Calculated properties

Calculations on rhombohedral SrMgAsI (R-3m) with rVV10 yield a conduction-band effective mass of 0.41 mₑ.